Calculated properties

compound, symmetry, theory, result
AlB2-type ZrB₂, -, DFT-r2SCAN, mean vibrational wavenumber of the Zr sublattice 236 1/cm; mean vibrational wavenumber of the B sublattice 610 1/cm
ordered Ba₁.₅Sr₁.₅BiN, "P6₃/mmc, No. 194", r²SCAN+rVV10, mean vibrational wavenumber of the Ba sublattice 86 1/cm; mean vibrational wavenumber of the Sr sublattice 101 1/cm; mean vibrational wavenumber of the Bi sublattice 60 1/cm; mean vibrational wavenumber of the N sublattice 313 1/cm
MgRbP, "P4/nmm, No. 129", r²SCAN+rVV10, mean vibrational wavenumber of the Rb sublattice 79 1/cm; mean vibrational wavenumber of the Mg sublattice 244 1/cm; mean vibrational wavenumber of the P sublattice 223 1/cm
BiCoO₅As, "P1̄, No. 2", r²SCAN+U, mean vibrational wavenumber of the Bi sublattice 109 1/cm; mean vibrational wavenumber of the Co sublattice 195 1/cm; mean vibrational wavenumber of the As sublattice 327 1/cm; mean vibrational wavenumber of the O sublattice 440 1/cm